Computed values

Task: estimate the r2SCAN+rVV10 result for the etch step (*O)2SiF2 + HBr(g) → (*O)SiBrF2 + *OH (HBr breaking the Si-O back bond; once the site has reacted with 1 HF) on hydroxylated α-cristobalite SiO2(101) (4.9 OH/nm², single silanols) (computational cell spanning 1.63 nm² in the surface plane) (remark: charges from the smooth valence density).
Answer: total Bader charge of the gas-derived atoms at the transition state -0.01 e and combined Bader charge of the atoms originally in the gas phase, with the products still adsorbed -0.01 e